DFT results

Compound; Space group; Case; Method; Remark; Computed Eg [eV]; experiment
cubic zinc-blende aluminum nitride; -; on the lattice of GaN; PBE; -; 3.16; unstrained AlN (zinc blende, F-43m): band gap 5.34 eV (indirect)
SrCaPt3O8; R3m; -; HSE06@PBE; doubtful: the k-points may have missed a band edge, or a crossing of bands; 2.49; -